With DFT-LDA, we obtain for ordered PbSe0.25S0.25Te0.5 (space group P4/mmm) (remark: doubtful: it includes the strain energy of another functional's geometry) an enthalpy of mixing ΔH_mix from the P4/mmm end members Pb2SeTe and Pb2STe of 2.209 meV per atom.